DFT results

With DFT (PBEsol), we obtain for Au3Cd2AsO6 (C2/m, No. 12) a calculated bandgap energy of 0.0 eV.
Calculations on In2Se5 (Cc, No. 9) with rev-vdW-DF2 yield an average electron effective mass of 0.22 m0.
Calculations on MgSiO3 (Pbca) (+4.5% shear strain between [010] and [001]) with r2SCAN meta-GGA yield an elastic strain energy of 5.380 meV per atom and a shear stress τ of 3.664 GPa.
Calculations on In2Al3P5 (R3m) (+1% biaxial strain in the (0001) plane) with TPSS yield a hole effective mass (harmonic mean over directions) of 0.321 m0.
With MACE-MPA-0 (machine-learned potential), we obtain for Sn4Te3Se (Pm-3m, No. 221) a formation enthalpy of -0.3 eV atom⁻¹.
Calculations on C16H4Cl4N4 (P-1, No. 2) (under 4 GPa) with SG4 yield an average electron effective mass of 1.42 m0.
Calculations on C6H11NO2 (Pna21, No. 33) (under 2 GPa) with r²SCAN+D3(BJ) yield a V/N of 7 Å³/atom.
Calculations on gamma''-NbNi3 (+2% strain along the [001] axis, no transverse cell relaxation) with r2SCAN meta-GGA yield a N(E) within ~0.2 eV of E_F of 0.402 states/eV per atom, a Fermi velocity averaged over the Fermi surface of 4.159 10⁵ m/s, an elastic strain energy of 4.462 meV per atom and a σ_uniaxial (tensile > 0) of 6.315 GPa.
Calculations on C4H6Cl10Si4 (P-1, No. 2) (under 4 GPa) with DFT-LDA yield an average electron effective mass of 1.39 m0.
Calculations on CaSnSeO6 (P312, No. 149) with SevenNet-l3i5 (machine-learned potential) yield a bulk elastic modulus of 99 GPa.
With PET-OMat-S (machine-learned potential), we obtain for ZrB (Pnma, No. 62) a bulk elastic modulus of 162 GPa.
Calculations on BaCu2P2 (I4/mmm, No. 139) (+2.4% (100) biaxial strain) with r2SCAN meta-GGA yield a N(E) within ~0.2 eV of E_F of 0.509 states/eV per atom, an elastic strain energy of 9.487 meV per atom and an average in-plane stress (tensile positive) of 3.379 GPa.
With r²SCAN+D3(BJ), we obtain for cinnabar (HgS) (P3221, No. 154) (under 1.5 GPa) a hole effective mass (harmonic mean over directions) of 1.113 m0.
With HSE06 hybrid DFT, we obtain for Ir4Sb4TeS3 (R3) (on the lattice of Ir4Bi4TeS3) an onset of the high-absorption region (α ≥ 10/μm) of 2.334 eV, a spectral reflectance at 589 nm of 40.03 %, a refractive index at 589 nm of 4.429, an extinction coefficient κ (λ = 589 nm) of 0.256, a refractive index at 193 nm of 2.067 and an extinction coefficient κ (λ = 193 nm) of 2.433.
Calculations on Au4B (R-3m, No. 166) with PET-OMAD-S (machine-learned potential) yield a lowest Γ-point phonon frequency excluding acoustic modes (imaginary reported as negative) of 46.33 cm-1.
Calculations on CaAs (P-62m, No. 189) (+1% strain along the [0001] axis, no transverse cell relaxation) with DFT (PBEsol) yield a N(E) within ~0.4 eV of E_F of 0.154 states/eV per atom, an elastic strain energy of 0.775 meV per atom and a σ_uniaxial (tensile > 0) of 0.963 GPa.
With HSE06 hybrid DFT, we obtain for CsRbPb2Br6 (P4/mmm, No. 123) a formation enthalpy of -1.4 eV atom⁻¹.
Calculations on CdIn3Ir4Rh4Al4 (P-43m, No. 215) with r2SCAN meta-GGA yield a formation enthalpy of -0.6 eV atom⁻¹.
Calculations on Ti4FeAu3 (P4/mmm) with r2SCAN meta-GGA yield a formation enthalpy of -0.3 eV atom⁻¹.
Calculations on MgV2O6 (C2/m) with SCAN yield a calculated bandgap energy of 2.9 eV.
Calculations on BaTa2As2O11 (R-3m) (+4.5% shear strain between [1-100] and [11-20]) with r2SCAN meta-GGA yield an average electron effective mass of 0.68 m0.
With DFT-LDA, we obtain for Ni7AuSn8 (P-3m1, No. 164) (remark: doubtful: it includes the strain energy of another functional's geometry) a formation enthalpy of -0.3 eV atom⁻¹.
Calculations on Rh2Pt2Cu3 (C2/m, No. 12) (fixed Co2Pt2Cu3 cell) with r2SCAN meta-GGA yield a N(E) within ~0.2 eV of E_F of 0.952 states/eV per atom.
With PET-OMat-S (machine-learned potential), we obtain for Zr3Ti2Si3 (Cmcm) an arithmetic mean of the Voigt and Reuss shear moduli of 66.27 GPa, a VRH-averaged elastic modulus E of 169.4 GPa, a Voigt-Reuss-Hill Poisson ratio ν_VRH of 0.278, a polycrystalline P-wave velocity of 6.419 km/s, a transverse sound velocity v_t of the polycrystalline aggregate of 3.557 km/s and a Debye temperature Θ_D from the average sound velocity of 450.3 K.